Computed values

Q: What does r²SCAN+U give for CsCoInF₆ (Imma, #74)?
A: The mh* along a is 3.2 m_0 and the hole effective mass along [001] is 39 m_0.